CaSn$_{4}$ (I4/mmm, No. 139) | DFT (PBEsol) | D(E) averaged from about 0.2 eV below to about 0.2 eV above E$_{F}$: 0.576 states/eV per atom | ħω_p (directional average): 5.041 eV | in-plane Drude plasma frequency: 4.324 eV | ħω_p,c: 6.231 eV | ρ$_{0λ}$ averaged over transport directions: 14.69 10⁻¹⁶ Ω m² | basal-plane ρλ: 18.18 10⁻¹⁶ Ω m²
SrAgP (P$\bar{6}$m2, No. 187) | SevenNet-0 (machine-learned potential) | K$_{0}$: 60 GPa
ZrTi$_{2}$MoGe$_{2}$ (P4mm, No. 99) | PET-OMat-S (machine-learned potential) | K$_{0}$: 138 GPa
Cu$_{7}$Ag (Fm$\bar{3}$m, No. 225) | HSE06 hybrid DFT | softest optical mode frequency at q = 0 (negative if unstable): 86.02 1/cm
Zn$_{2}$BiS (R$\bar{3}$m, No. 166) | SevenNet-l3i5 (machine-learned potential) | enthalpy of formation: -0.12 eV/atom
In$_{3}$AlSb$_{2}$As$_{2}$ (R3m, No. 160), biaxially strained by -1.2% in the (0001) plane | HSE06 hybrid DFT | D(E) averaged from about 0.2 eV below to about 0.2 eV above E$_{F}$: 0.022 states/eV per atom | strain-induced change in total energy: 3.032 meV/atom | average of the two in-plane principal stresses (tension taken as positive): -1.360 GPa
Sn$_{3}$Si$_{4}$ (R$\bar{3}$m, No. 166) | DFT (PBEsol) | mean atomic volume: 25.9 Å³ per atom
HfPt2 (Cmcm) | DFT (PBEsol) | mean atomic volume: 16.7 Å³ per atom
YInSc2Te2 (P4mm) | r2SCAN meta-GGA | mean atomic volume: 26.5 Å³ per atom
indium disilicate (C2/m, No. 12) | HSE06 hybrid DFT | calculated E$_{gap}$: 4.72 eV
CaMg$_{2}$Hg$_{2}$ (I4/mmm, No. 139) | DFT (PBEsol) | calculated E$_{gap}$: 0.00 eV
MgBeGe$_{2}$P$_{4}$ (I$\bar{4}$, No. 82) | DFT-LDA | conduction-band effective mass: 0.24 m₀